Compound	Symmetry	Method	Result
CrLiO6Si2	C2/c	r2SCAN+U	mh* along b 9.3 m_e; hole mass along the a-axis 9.6 m_e
AgCaF6Ga	P-31c	r2SCAN meta-GGA	hole effective mass in the ab plane 8.6 m_e; hole effective mass along [001] 6.7 m_e
AuBr2ClCs4	P2/m	r2SCAN+rVV10	mh* along b 2.2 m_e; mh* at 2° from [10−1] 5.1 m_e; mh* at 2° from [101] 13 m_e
CaCeRb2Se4	P2/m	r2SCAN+rVV10	mh* at 20° from [101] 0.85 m_e; mh* along b 1.4 m_e; mh* at 13° from [10−1] 2.8 m_e
Cu3Mo2O8(OH)2	P21/c	r2SCAN meta-GGA	hole effective mass at 20° from the c axis 4.1 m_e; mh* (20° from a*) 11 m_e; mh* along b 37 m_e
WP5O15	P21/m	r2SCAN+U+rVV10	hole mass along the a-axis 4.2 m_e
AsF8H2K	C2/m	r2SCAN meta-GGA	mh* along b 2.7 m_e; mh* at 6° from [10−1] 48 m_e
LaN3Ta	C2/m	r2SCAN meta-GGA	mh* along b 1.1 m_e; hole effective mass along [001] 1.4 m_e; hole effective mass along a* 4.5 m_e
CdAlNpO6	P-31c	r2SCAN meta-GGA	hole effective mass in the ab plane 1.3 m_e; hole effective mass along [001] 3.1 m_e
Fe2MgO5	Cmcm	r2SCAN+U	hole mass along the a-axis 0.89 m_e; hole effective mass along [001] 1.9 m_e; mh* along b 5.0 m_e
Na3USe4	Cmmm	r2SCAN+rVV10	mh* along b 2.4 m_e; hole effective mass along [001] 4.3 m_e; hole mass along the a-axis 4.6 m_e
PbSe3Si	C2/m	r2SCAN+rVV10	mh* along b 0.60 m_e; hole effective mass along a* 1.3 m_e; hole effective mass along [001] 3.3 m_e
fredrikssonite (BMg2MnO5)	-	r2SCAN+U	hole effective mass along [001] 3.7 m_e; mh* along b 4.0 m_e; hole mass along the a-axis 26 m_e
AsNi2O6Sc	R3	r2SCAN+U	hole effective mass in the ab plane 8.4 m_e; hole effective mass along [001] 5.2 m_e
AgCdInS3	Cm	r2SCAN+rVV10	mh* along b 0.32 m_e; hole effective mass along [001] 1.9 m_e; hole effective mass along a* 36 m_e
RbSbCl2F2	P2/c	r2SCAN+rVV10	mh* at 3° from [101] 0.97 m_e; mh* at 20° from [10−1] 6.3 m_e; mh* along b 6.6 m_e
CrCmOS2	C2/m	r2SCAN meta-GGA	mh* along b 0.31 m_e; hole mass along the a-axis 0.38 m_e; hole effective mass along [001] 14 m_e
Br2Fe	Ibam	r2SCAN+U+rVV10	hole effective mass along [001] 3.0 m_e; hole mass along the a-axis 5.4 m_e; mh* along b 32 m_e
Cl6HfHg	R-3	r2SCAN+rVV10	hole effective mass in the ab plane 2.4 m_e; hole effective mass along [001] 3.1 m_e
Br6TiV	P-31m	r2SCAN+U+rVV10	hole effective mass in the ab plane 21 m_e; hole effective mass along [001] 3.0 m_e
N2BrCl	C2/c	r2SCAN+rVV10	mh* at 22° from [101] 0.92 m_e; mh* at 8° from [10−1] 1.7 m_e
CeFeO6Pb2	R3	r2SCAN+U	hole effective mass in the ab plane 3.3 m_e
AgBi2LiS4	P2/m	r2SCAN meta-GGA	effective hole mass mh parallel to [10−1] 0.16 m_e; mh* at 3° from [101] 0.76 m_e; mh* along b 1.3 m_e
H9Li15N8	Pc	r2SCAN meta-GGA	hole effective mass along [001] 3.3 m_e; hole mass along the a-axis 5.6 m_e; mh* along b 7.3 m_e